| formula | symmetry | theory | electronic DOS in a window of about ±0.4 eV centered on the Fermi energy [states/eV per atom] | maximum zone-centre vibrational frequency of the computational cell [cm-1] |
|---|---|---|---|---|
| hexagonal CaPb2 | P63/mmc, No. 194 | DFT (PBE) | 0.448 | 167.6 |